Computed values

At the PBE level, LaFeO2S [P4/mmm, No. 123] shows an E_form of -1.7 eV per atom.